Formula & Space group & Theory & Result \\
\hline
ThNa4Se4 & C2/m & r2SCAN+rVV10 & theoretical least direct gap with spin-orbit coupling 2.53 eV \\
ZnPt4La2Sb3 & P-4m2 & r²SCAN & absorption of a small sphere in water (400 to 700 nm) 17 μm²/μm³; absorption of a small sphere in water (700 to 1350 nm) 8.1 μm²/μm³ \\
Sr2PdAuP2 & P-6m2 & r²SCAN & electrons per atom (filled shells, Pd 4d) 9.4; band centre from the Fermi level (filled shells, Pd 4d) -2.98 eV; electrons per atom (filled shells, Au 5d) 9.7; band centre from the Fermi level (filled shells, Au 5d) -5.13 eV; electrons per atom (filled shells, P 3p) 4.4; band centre from the Fermi level (filled shells, P 3p) -2.77 eV \\
PtLa2Te & P6_3/mmc & r2SCAN+rVV10 & energy of formation -1.5 eV per atom \\
C21H40N8O11 & P1 & r2SCAN+rVV10 shifted to the HSE06 gap & onset of direct absorption at 1 per μm 5.95 eV; theoretical onset above band gap 0.01 eV; onset of direct absorption at 10 per μm 6.00 eV; direct absorption at 589 nm 0.00 per μm; efficiency of an ideal solar cell 0.5 μm thick by direct absorption 0.0 % \\
PbFr2Te2 & Ibam & r2SCAN+rVV10 & nearest neighbours (Pb–Te) 3.14 Å; nearest neighbours (Fr–Te) 3.89 Å \\
Ga5Eu3 & Cmcm & r²SCAN & interband ε2 (0.5 eV) 44; interband ε2 (0.75 eV) 39; interband ε2 (1 eV) 26; interband ε2 (1.25 eV) 23; interband ε2 (1.5 eV) 23; interband ε2 (2 eV) 23 \\
glaserite-type V2TmK3O8 & - & r²SCAN & bulk modulus 52 GPa \\